First-principles data

## HfTa₂ReOsB₂ [Amm2]
r²SCAN results
D_calc: 16.63 g/cc
atomization energy per atom: 7.90 eV/atom
density of states at the Fermi level: 0.242 per eV per atom

## Cu₃ZrTeI₅ [Cm]
r2SCAN+rVV10 results
D_calc: 5.57 g/cc
atomization energy per atom: 3.35 eV/atom